At the BLYP level, Fe2Ba3GeO9 (P-3m1, trigonal) (with the lattice vectors of Ba3Fe2SnO9) shows a calculated VBM–CBM gap of 0.00 eV.